crystal & system & method & remark & result \\
\hline
clean (10$\bar{1}$0) facet of wurtzite-phase ZnO & reaction InMe2* → InMe* + Me* (further dissociation; following InMe3 → InMe2* + Me*; the grafted In is bonded to two O of the surface), surface supercell of 1.34 nm² & r2SCAN+rVV10 & - & C-Zn distance at the transition state (a bond that the reaction forms) 1.97 Å; In-C distance at the transition state (a bond that the reaction breaks) 3.68 Å; lower bound on the transition state's imaginary frequency 30 cm-1 \\
AlN(10$\bar{1}$0) surface with each top-layer Al capped by one NH$_2$ and each top-layer N by one H & band of the symmetric Si-C stretch of CH3 bonded to Si (the higher in wavenumber of 2 such; one mode per cell) at the reacting site after the step N-H* + SiMe3(NMe2) → N-SiMe3* + HNMe2, simulation cell of 0.9 nm² & r2SCAN+rVV10 & the product may have lower forms; less sure, as it couples to atoms that were held & harmonic wavenumber 638 cm-1 \\